Simulation summary

1. Mn2FeOs2Ir (103) in P4/mmm: DFT (r2SCAN) adsorption energy of O by r2SCAN -0.90 eV, adsorption energy of N by r2SCAN -1.39 eV, adsorption energy of N less that of O by r2SCAN -0.50 eV
2. Co2RhPt (001) in P2/m, slab: large: DFT (r2SCAN) adsorption energy of O by r2SCAN 0.37 eV
3. Co2IrPt (010) in Cmcm, slab: large: DFT (r2SCAN) adsorption energy of O by r2SCAN -0.01 eV
4. CrFe2Pt4 (107) in I4/mmm, slab: large: DFT (r2SCAN) adsorption energy of O by r2SCAN -0.73 eV
5. TaCo8 in P-31m, (0001) surface, slab: large: DFT (r2SCAN) adsorption energy of O by r2SCAN -1.43 eV
6. Pd5Au4Sn (151) in Cmmm, slab: large: DFT (r2SCAN) adsorption energy of O by r2SCAN 1.51 eV, adsorption energy of OOH by r2SCAN 3.89 eV, adsorption energy of O less that of OOH by r2SCAN -2.39 eV
7. FeCo8 (0001) in P-31m, slab: large: DFT (r2SCAN) adsorption energy of O by r2SCAN -0.39 eV
8. Fe7Co11 (010) in Cmmm, slab: large: DFT (r2SCAN) adsorption energy of O by r2SCAN -0.40 eV
9. CoNi3Pt2 in P2/m, (001) surface, slab: large: DFT (r2SCAN) adsorption energy of O by r2SCAN 1.01 eV
10. Sc5Ge4 in Pnma, (010) surface: DFT (r2SCAN) adsorption energy of O by r2SCAN -2.68 eV
11. Fe5Al4Si in P4/mmm, (105) surface: DFT (r2SCAN) adsorption energy of O by r2SCAN -1.03 eV, adsorption energy of N by r2SCAN -0.49 eV, adsorption energy of N less that of O by r2SCAN 0.54 eV
12. Co15Ge2Si3 (001) in Immm, slab: large: DFT (r2SCAN) adsorption energy of O by r2SCAN 0.22 eV
13. BiCu6O8 (110) in Fm-3m, slab: large: DFT (r2SCAN) adsorption energy of O by r2SCAN 2.73 eV, adsorption energy of OOH by r2SCAN 3.77 eV, adsorption energy of O less that of OOH by r2SCAN -1.05 eV
14. Co3Rh (001) in C2/m, slab: large: DFT (r2SCAN) adsorption energy of O by r2SCAN 0.14 eV
15. MnNi2Pt3 (0001) in P-3m1: DFT (r2SCAN) adsorption energy of O by r2SCAN 1.93 eV
16. Fe3Co7 (110) in P4/mmm: DFT (r2SCAN) adsorption energy of O by r2SCAN -0.67 eV